Simulation summary

Sc2S2Se (I-4m2), at 6 GPa
functional: LDA
change in volume: -6.893 %

ordered Ge0.5Si0.5O2 (P2_1)
functional: PBEsol
remark: doubtful
mean distance from the Ge site to its 4 nearest neighbours: 1.737 Å

CdGeO7SiSn (P1), -2.4% uniaxial strain along [010]
functional: r²SCAN
volume: 12.4 Å³/atom

CaCu5 (F-43m)
functional: PBE
density: 6.636 g/cm³
mean distance to the nearest neighbour: 2.641 Å
lattice constant a: 7.102 Å
mean distance from the Cu site to its first shell of neighbours: 2.697 Å

Hf2Br3Cl3 (Cm), -2% biaxial strain in the (001) plane
functional: PBE+D3(BJ)
volume: 25.4 Å³/atom

Ag2Se (Cmcm), started as Pnma
functional: SevenNet-0 (machine-learned potential)
shear modulus (Hill average): 6.93 GPa
Young's modulus (Hill average): 18.93 GPa
energy relative to the Cmcm structure: 0.00 meV/atom
Poisson's ratio (Hill average): 0.365
longitudinal speed of sound in a polycrystal: 2.204 km/s
transverse speed of sound in a polycrystal: 1.015 km/s

Mn3Pt2Re3 (Amm2)
functional: LDA
remark: doubtful: it includes the strain energy of another functional's geometry
formation energy: -0.17 eV/atom

Ba2O6TiZr (Fm-3m)
functional: rigid-ion Morse (force field)
volume: 13.7 Å³/atom

Cs4MnAs2Cl12 (R-3m), +0.75% uniaxial strain along [1-100]
functional: PBEsol
volume: 28.7 Å³/atom

Zn2SSe (P3m1)
functional: LDA
volume: 20.1 Å³/atom

SSeZr (C2/m), +1.5% uniaxial strain along [010]
functional: optB88-vdW
volume: 24.7 Å³/atom

Mg2Zn3S4Se (R3m), +1.5% uniaxial strain along [11-20]
functional: PBE
volume: 22.1 Å³/atom